DFT results

At the r2SCAN+rVV10 level, HCl adsorbate on clean α-quartz SiO2(0001), siloxane-terminated (coverage 0.70 per nm², intact) shows a surface preparation energy (distortion to the adsorption geometry) of 0.00 eV, a deformation energy of the adsorbate of 0.00 eV, an adsorbate-surface interaction energy E_int at the adsorbed geometry of -0.21 eV, an adsorption energy contribution from nonlocal vdW correlation of -0.09 eV, a change in zero-point energy upon adsorption of 0.03 eV and a highest harmonic vibrational frequency of the adsorbate of 2915 cm⁻¹.
At the r²SCAN level, a Ga atom (bonded to 4 O at 1.80 to 1.93 Å) in amorphous InGaZnO4 of low density (4.75 g/cm³) (defect-free, quenched sample 5) (remark: such values missed their lab check; a learned potential made the glass; the sign means little, as η is near 1) shows a nuclear quadrupole coupling constant C_Q of ⁷¹Ga of -22.9 MHz and an EFG asymmetry parameter η of 0.96.